Calculated properties

We ran GGA-PBEsol on Pb2SnSSe2 in Imm2 and found that its lowest zone-centre optic mode frequency (negative when imaginary) is 26.49 cm⁻¹.
When Pt2RhAl3 in P4/mmm is calculated with GGA-PBEsol, the lowest zone-centre optic mode frequency (negative when imaginary) is 52.97 cm⁻¹.
When LaO6Sr2Ta in #148 is calculated with GGA-PBEsol, the lowest zone-centre optic mode frequency (negative when imaginary) is 76.99 cm⁻¹.
We ran BEEF-vdW on F6PdTl2 in #164 and found that its lowest zone-centre optic mode frequency (negative when imaginary) is 27.04 cm⁻¹.
When Au6PbTi in #12 is calculated with PET-OMAD-S (machine-learned potential), the lowest zone-centre optic mode frequency (negative when imaginary) is 46.19 cm⁻¹.
We ran Stillinger-Weber (force field) on CdZn6Te7 in R3m and found that its lowest zone-centre optic mode frequency (negative when imaginary) is 22.71 cm⁻¹.
We ran PET-OMat-S (machine-learned potential) on Nb4Si3 in I4/mmm and found that its lowest zone-centre optic mode frequency (negative when imaginary) is 81.64 cm⁻¹.
We ran SevenNet-0 (machine-learned potential) on L12 uranium trialuminide (uniaxial strain ε = +2.25% along [001]) (remark: not the ground state) and found that its lowest zone-centre optic mode frequency (negative when imaginary) is 115.6 cm⁻¹.
We ran PET-OMat-S (machine-learned potential) on V2Mn4GeSi in P4/mmm and found that its lowest zone-centre optic mode frequency (negative when imaginary) is 168.8 cm⁻¹.
We ran GGA-PBEsol on Cd4MnPd5 in #123 (remark: not the ground state) and found that its lowest zone-centre optic mode frequency (negative when imaginary) is 48.84 cm⁻¹.
We ran PET-MAD-S 1.6 (machine-learned potential) on Mo2O8TaW in #10 and found that its lowest zone-centre optic mode frequency (negative when imaginary) is 85.11 cm⁻¹.
When Mg2SiTe4 in #121 is calculated with GGA-PBEsol, the lowest zone-centre optic mode frequency (negative when imaginary) is 42.69 cm⁻¹, the orientationally averaged electronic relative permittivity ε_r,∞ is 6.781 and the polarization-averaged long-wavelength refractive index is 2.604.
We ran GGA-PBEsol on Br2Cl2K2Mg in #139 and found that its lowest zone-centre optic mode frequency (negative when imaginary) is 55.05 cm⁻¹, its orientationally averaged electronic relative permittivity ε_r,∞ is 2.839, its polarization-averaged long-wavelength refractive index is 1.685 and its extraordinary minus ordinary refractive index is 0.015.
When Ga2MgPd5 in #139 is calculated with GGA-PBEsol, the lowest zone-centre optic mode frequency (negative when imaginary) is 102.4 cm⁻¹.
When C6H4S4 in P-1 is calculated with r2SCAN+D3(BJ), the lowest zone-centre optic mode frequency (negative when imaginary) is 22.47 cm⁻¹.
When Ga3In3S2Te4 in #8 is calculated with MACE-MPA-0+D3(BJ) (machine-learned potential), the lowest zone-centre optic mode frequency (negative when imaginary) is 35.06 cm⁻¹.
When TiMoNiGa5 in Pmm2 is calculated with PET-OMat-S (machine-learned potential), the lowest zone-centre optic mode frequency (negative when imaginary) is 82.60 cm⁻¹.
We ran GGA-PBEsol on As5Ga6P in #5 and found that its lowest zone-centre optic mode frequency (negative when imaginary) is 75.26 cm⁻¹.
When Ca4CdPb2 in #166 is calculated with r²SCAN, the lowest zone-centre optic mode frequency (negative when imaginary) is 53.52 cm⁻¹.
We ran GGA-PBEsol on C2Sc3Sn in #194 and found that its lowest zone-centre optic mode frequency (negative when imaginary) is 49.51 cm⁻¹.
We ran SevenNet-0 (machine-learned potential) on CaF6Mn in #225 and found that its lowest zone-centre optic mode frequency (negative when imaginary) is -32.97 cm⁻¹.
When C18H10F3NO6S4 in #2 is calculated with PET-OMat-S+D3(BJ) (machine-learned potential), the lowest zone-centre optic mode frequency (negative when imaginary) is 32.93 cm⁻¹.
When Hf2O8TaTi in #21 is calculated with MACE-MPA-0 (machine-learned potential) (remark: not the ground state), the lowest zone-centre optic mode frequency (negative when imaginary) is 69.51 cm⁻¹.
We ran MEAM (force field) on Co6Mn in #12 and found that its lowest zone-centre optic mode frequency (negative when imaginary) is 126.1 cm⁻¹.